{"compound": "amorphous Al2O3 surface bearing 7.2 OH groups per nm²", "system": "reaction [C5H7O2]* + Mo(NtBu)2(NMe2)2 → NMe2* + [C5H7O2]Mo(NtBu)2(NMe2)* (Mo(NtBu)2(NMe2)2 = bis(tert-butylimido)bis(dimethylamido)molybdenum) at a full inhibitor layer of acetylacetone (enol) (bound by Hacac + OH* → C5H7O2* + H2O; 3.6 per nm²), less one molecule per cell,, 1.11 nm² periodic slab, gas held at 10 Pa", "method": "transition-state theory on ωB97M-V//r²SCAN+rVV10", "remark": "not checked against measurements; a lower path may exist; crowded by its periodic images; one patch of a glass that a learned potential made; the slab has a lower form; with estimated vibrations", "log10 of the surface reaction rate constant relative to the adsorbed state, k in s⁻¹, T = 250 °C": -16.5}
{"compound": "amorphous mixed oxide of indium, gallium and zinc in the atomic proportions 2:1:1", "system": "O atom (of a hydroxyl; neighbours Zn at 1.92 Å (which has 4 O), In at 2.28 Å (6 O), In at 2.33 Å (5 O); H at 0.991 Å; 0.99 Å from the defect) at interstitial H (charge -1; as a hydroxyl; nearest metals Zn at 2.4 Å, Zn at 2.5 Å, In at 2.6 Å, In at 2.8 Å and In at 3.0 Å)", "method": "HSE06 ΔSCF on r²SCAN geometries", "remark": "a learned potential made the glass; metals trap two of the electrons, and in HSE06 such forms are almost never as stable as charge +1; without the cell's charged background, about 0.2 eV higher per unit of positive charge", "O 1s core-level binding energy shift relative to the O average in the defect-free film [eV]": 1.10}
{"compound": "hydroxylated monoclinic ZrO2(-111) with 4.5 bridging OH nm⁻²", "system": "reaction O-H* + MoO2Cl2 → O-MoO2Cl* + HCl at a full inhibitor layer of ethanol (bound by EtOH + OH* → C2H5O* + H2O; 4.5 per nm²), less one molecule per cell,, 1.33 nm² supercell", "method": "rev-vdW-DF2//r²SCAN+rVV10", "remark": "not checked against measurements; the separated products may be too high", "reaction energy from the separated reactants to the separated products [eV]": -0.93}
{"compound": "Si3N4", "space_group": "P63/m", "system": "structure type: β-Si3N4, biaxial loading, εxx = εyy > 0, σzz = 0, z ⊥ (11-20)", "method": "DFT (r2SCAN)", "ρv² of the softest acoustic branch as q → 0 (ε_biaxial = 12%) [GPa]": 68.2, "ρv² of the softest acoustic branch as q → 0 (ε_biaxial = 16%) [GPa]": 35.2}
{"compound": "orthorhombic Pca2_1 ZrO2 with Ga and Sc on 3.12% and 3.12% of the cation sites and compensating V_O on 1.56% of the O sites", "system": "fully relaxed (zero stress), one Zr30GaScO63 SQS realization, single ferroelectric domain, Voigt axes 1 ∥ long lattice vector and 3 ∥ P counted from fluorite", "method": "DFT (r2SCAN)", "remark": "not checked against measurements", "elastic stiffness C44 [GPa]": 74, "elastic stiffness C55 [GPa]": 68, "elastic stiffness C66 [GPa]": 105}
{"compound": "BAs", "space_group": "F-43m", "system": "coherent twin boundary on (111), a rotation twin, under 2% compressive biaxial strain in the plane", "method": "LDA on r²SCAN geometries", "−eΔφ across the fault, going toward the cation face (φ = electrostatic potential) [eV]": -0.019}
{"compound": "Gd,Ce-codoped m-HfO2 (P21/c), 12.5% Gd and 6.25% Ce per cation site, compensating V_O on 3.12% of O sites", "system": "fully relaxed Hf26Gd4Ce2O62 supercell, one special quasi-random structure", "method": "DFT (PBEsol)", "one third of the trace of the static dielectric tensor at fixed strain": 19.2, "smallest principal component of the clamped static dielectric tensor": 17.2, "intermediate principal component of the static permittivity tensor (clamped)": 19.1, "largest principal low-frequency dielectric constant, clamped (fixed strain)": 21.3}
{"compound": "gaseous Al(hfac)3", "system": "hfac: hexafluoroacetylacetonato", "method": "PBE0-D3(BJ)", "d_Al-O (central atom-ligand bond) [Å]": 1.881, "IAO atomic charge at the Al center [e]": 1.32, "atoms-in-molecules (AIM) charge of the central Al atom [e]": 2.60}